baddeleyite-type HfO2, Na substitutional on Hf (NaHf), spin-polarized, total moment 1 μB at charge state 0 and 0 μB at charge state -1, not the lowest-energy structure but a metastable one at charge state 0 by HSE06 (remark: such barriers missed their lab check, and real ones can be far lower) -> ΔE_b for electron capture, q = 0 (classical, from potential energy curves along the configuration coordinate) 2.13 eV
4H-SiC (P63mc), F on C's site, on the hexagonal site of C, net spin 1 μB at charge 0 and 0 μB at charge -1, in a metastable form at charge 0 by HISS (remark: such barriers missed their lab check, and real ones can be far lower) -> ΔE_b for electron capture, q = 0 (classical, from potential energy curves along the configuration coordinate) 0.01 eV, Marcus barrier for conduction-band electron capture by the 0 charge state 0.02 eV